Computed values

Calculations on interstitial copper in Cu3Al in Pmmn (with lattice parameters ordered a < b) with PBEsol + transition-state theory with r²SCAN vibrations (remark: the same calculation in r2SCAN missed its lab check on diffusion in compounds) yield a log10(D_defect,c / cm² s⁻¹) at 300 °C of -3.4.